First-principles data

- tetragonal KBr2F11 (I4/mcm): r2SCAN meta-GGA mean electron mass 3.50 electron masses
- trigonal HgZnPdF6 (P-31c): r2SCAN meta-GGA mean electron mass 0.49 electron masses
- triclinic Tl2FeSnCl6 (P-1): r2SCAN+U+rVV10 mean electron mass 1.90 electron masses
- HgSbF6 (P42/mcm): r2SCAN meta-GGA mean electron mass 0.88 electron masses